DFT results

formula	space group	functional	spectral extent of optical hyperbolicity [eV]	average interband dielectric loss factor ε″ over the 800–2500 nm band
TiMo3B4	Amm2, #38	r²SCAN	0.00	42
Sr2Pd4In5	Fmmm, #69	r²SCAN	0.00	31
LaNiIn	P-62m	r²SCAN	0.00	31
HoMgIn	P-62m, #189	r²SCAN	0.00	35
Sc4RhPd2	Cmmm, #65	r²SCAN	0.00	33
CoNiCu	P3m1	r²SCAN	0.00	61
Ni2CuZn	Cm	r²SCAN	0.00	35
La2Pt6Ge	C2/m, #12	r²SCAN	0.00	32
SrMgNi	Immm, #71	r²SCAN	0.00	32
BaMg4Ag2	P4_2/mnm, #136	r²SCAN	0.00	41
Y8Ge3Te4S	R-3m, #166	r2SCAN+rVV10	0.00	3.8
URu2Rh	P4/mmm, #123	r²SCAN	0.00	51
CaNiBi2	P4/nmm, #129	r2SCAN+rVV10	0.00	29
ScCuBi2	P4/nmm, #129	r²SCAN	0.00	35
ScWMo2	Imm2, #44	r²SCAN	0.00	46
Mg4Rh	I4/m	r²SCAN	0.00	35